Calculated properties

compound & space group & functional & result \\
\hline
Cs$_3$Ge$_2$I$_7$ & I4/mmm, no. 139 & r2SCAN+rVV10 & average Bader charge of Cs 0.84 e; average Bader charge of Ge 0.74 e; average Bader charge of I -0.57 e \\
Zr$_3$UN$_4$ & P2/c, no. 13 & DFT-r2SCAN & average Bader charge of U 1.81 e; average Bader charge of Zr 1.94 e; average Bader charge of N -1.91 e \\
Heusler AlTaNi$_2$ & - & DFT-r2SCAN & average Bader charge of Ni -1.35 e; average Bader charge of Ta 1.14 e; average Bader charge of Al 1.56 e \\
IrRuInBa$_3$O$_9$ & P6$_3$mc, no. 186 & DFT-r2SCAN & average Bader charge of Ba 1.61 e; average Bader charge of In 2.03 e; average Bader charge of Ru 1.96 e; average Bader charge of Ir 1.75 e; average Bader charge of O -1.18 e \\
Hf$_4$C$_3$N & Pm$\bar{3}$m, no. 221 & DFT-r2SCAN & average Bader charge of Hf 2.08 e; average Bader charge of C -2.13 e; average Bader charge of N -1.93 e \\
PrKSiSe$_4$ & P2$_1$, no. 4 & r2SCAN+rVV10 & average Bader charge of K 0.84 e; average Bader charge of Pr 1.91 e; average Bader charge of Si 2.27 e; average Bader charge of Se -1.25 e \\
ZrTiSb & I4/mmm & DFT-r2SCAN & average Bader charge of Zr 1.19 e; average Bader charge of Ti 0.73 e; average Bader charge of Sb -1.92 e \\
MnK$_2$Cl$_2$F$_2$ & I4/mmm, no. 139 & r2SCAN+U & average Bader charge of K 0.87 e; average Bader charge of Mn 1.57 e; average Bader charge of Cl -0.80 e; average Bader charge of F -0.85 e \\
AuV2O6 & P-1 & r2SCAN+U & average Bader charge of Au 1.17 e; average Bader charge of V 2.30 e; average Bader charge of O -0.96 e \\
Sc$_2$La$_3$S$_7$ & Cm, no. 8 & DFT-r2SCAN & average Bader charge of La 1.87 e; average Bader charge of Sc 1.83 e; average Bader charge of S -1.32 e \\
AlAgY & Pnma, no. 62 & DFT-r2SCAN & average Bader charge of Y 1.65 e; average Bader charge of Ag -1.92 e; average Bader charge of Al 0.27 e \\
Ga$_2$PtRhFe$_2$Ti$_2$ & P$\bar{4}$m2, no. 115 & DFT-r2SCAN & average Bader charge of Ti 1.43 e; average Bader charge of Fe -0.21 e; average Bader charge of Rh -1.26 e; average Bader charge of Pt -1.60 e; average Bader charge of Ga 0.21 e \\